Computed values

KTcF5 (space group C2/c, No. 15) | r²SCAN | energy above the convex hull 18 meV atom⁻¹ | cohesive energy 4.32 eV/atom | crystal density 2.98 g/cm^3
In3AlCl6 (space group Cmc21) | r2SCAN+rVV10 | Al-site Vzz 0.53 ×10²¹ V/m² | (Vxx − Vyy)/Vzz at the Al site 0.98 | Al quadrupolar coupling constant CQ (absolute value) 1.86 MHz | highest Al NQR frequency 0.495 MHz
Mg2HfFe9 (space group R-3m, No. 166) | r²SCAN | DOS at the Fermi level 0.63 per eV per atom
FeIn2SbO7 (space group Imma, No. 74) | HSE06 | calculated energy gap 1.96 eV